First-principles data

Within r2SCAN, rhombohedral Mg$_2$NiCu$_3$ (No. 166) is found to have a magnetic moment per atom of 0.00 Bohr magnetons per atom.
Within r2SCAN+rVV10, orthorhombic silver iodide (No. 63) is found to have a magnetic moment per atom of 0.00 Bohr magnetons per atom.
tetragonal MnFeCoAs (No. 141) was studied in r2SCAN, where its magnetic moment per atom equals 0.00 Bohr magnetons per atom.
Within r2SCAN+rVV10, LiSbSe2 (Pnnm) is found to have a magnetic moment per atom of 0.00 Bohr magnetons per atom.
V$_5$Si$_3$C Nowotny phase was studied in r2SCAN, where its magnetic moment per atom equals 0.00 Bohr magnetons per atom.
hexagonal barium tungstate (No. 180) was studied in r2SCAN, where its magnetic moment per atom equals 0.00 Bohr magnetons per atom.
Within r2SCAN+rVV10, orthorhombic CsFeO$_2$ (No. 19) is found to have a magnetic moment per atom of 0.00 Bohr magnetons per atom.
NiMnIn2O6 (P21/c) was studied in r2SCAN+U, where its magnetic moment per atom equals 0.50 Bohr magnetons per atom.
Within r2SCAN, tetragonal CALYO (No. 107) is found to have a magnetic moment per atom of 0.00 Bohr magnetons per atom.
Within r2SCAN, Ba2InSbO6 (Fm-3m) is found to have a magnetic moment per atom of 0.00 Bohr magnetons per atom.
monoclinic TaNbO$_2$F$_6$ (No. 5) was studied in r2SCAN+rVV10, where its magnetic moment per atom equals 0.00 Bohr magnetons per atom.
tetragonal TlBAs$_2$ (No. 122) was studied in r2SCAN, where its magnetic moment per atom equals 0.00 Bohr magnetons per atom.
rhombohedral KCd$_2$IO$_6$ (No. 146) was studied in r2SCAN, where its magnetic moment per atom equals 0.00 Bohr magnetons per atom.
tetragonal Pd$_8$Pt$_4$Te$_5$ (No. 87) was studied in r2SCAN, where its magnetic moment per atom equals 0.00 Bohr magnetons per atom.
hexagonal LuPdGa (No. 189) was studied in PBE, where its magnetic moment per atom equals 0.00 Bohr magnetons per atom.
rhombohedral KNa$_5$Bi$_2$ (No. 160) was studied in r2SCAN+rVV10, where its magnetic moment per atom equals 0.00 Bohr magnetons per atom.
Within r2SCAN+U, orthorhombic cobalt(II) oxide (No. 36) is found to have a magnetic moment per atom of 0.00 Bohr magnetons per atom.
tetragonal Cs$_2$KCl (No. 129) was studied in PBE, where its magnetic moment per atom equals 0.00 Bohr magnetons per atom.
Within r2SCAN, cubic Ti$_3$Mn$_3$H (No. 227) is found to have a magnetic moment per atom of 0.05 Bohr magnetons per atom.
monoclinic titanium borate (No. 15) was studied in r2SCAN+U+rVV10 (remark: the magnetic order is undecided), where its magnetic moment per atom equals 0.00 Bohr magnetons per atom.
Within r2SCAN, tetragonal lanthanum vanadate (No. 141) is found to have a magnetic moment per atom of 0.00 Bohr magnetons per atom.
tetragonal calcium copper oxychloride (No. 139) was studied in r2SCAN, where its magnetic moment per atom equals 0.00 Bohr magnetons per atom.
Mg5SeS4 (I-4) was studied in r2SCANh, where its magnetic moment per atom equals 0.00 Bohr magnetons per atom.
Within r2SCAN, triclinic AgCa$_2$F$_7$ (No. 2) is found to have a magnetic moment per atom of 0.00 Bohr magnetons per atom.
monoclinic lithium carbonate (No. 5) was studied in r2SCAN+rVV10, where its magnetic moment per atom equals 0.00 Bohr magnetons per atom.
Within r2SCAN+rVV10, monoclinic Ag$_2$Cr$_3$(P$_2$S$_6$)S$_4$ (No. 5) (remark: the magnetic order is undecided) is found to have a magnetic moment per atom of 0.12 Bohr magnetons per atom.
Within r2SCAN+U, orthorhombic manganese tetrafluoride (No. 33) is found to have a magnetic moment per atom of 0.60 Bohr magnetons per atom.
Sc6ZnSiO2 (Fm-3m) was studied in r2SCAN, where its magnetic moment per atom equals 0.00 Bohr magnetons per atom.
Within r2SCAN+U+rVV10, orthorhombic TlMnZrF$_7$ (No. 63) (remark: the magnetic order is undecided) is found to have a magnetic moment per atom of 0.00 Bohr magnetons per atom.
Within r2SCAN, orthorhombic GaCrSe$_3$ (No. 62) is found to have a magnetic moment per atom of 0.00 Bohr magnetons per atom.
Within r2SCAN, orthorhombic NaB$_4$CN$_3$ (No. 63) is found to have a magnetic moment per atom of 0.00 Bohr magnetons per atom.
Within r2SCAN+U, cubic Cs$_2$NaWBr$_6$ (No. 225) is found to have a magnetic moment per atom of 0.00 Bohr magnetons per atom.